Calculated properties

amorphous Al2O3 with 7.2 F per nm², surface F atom (bonded to 2 Al; 0.1 Å above the adsorbate-free surface's top heavy atom) beside reacted MoF6 (turned into F6MoO (with O from the slab, on Al)), coverage 0.90 per nm² by HSE06 ΔSCF on r2SCAN+rVV10 geometries (remark: its lab check passed, but had no case like this; one small patch, and a learned potential made the glass; the surface is metastable, as it has a lower form; other products may be lower) → F 1s XPS binding energy referred to the vacuum level of the surface before adsorption and calibrated to a single measured peak 692.48 eV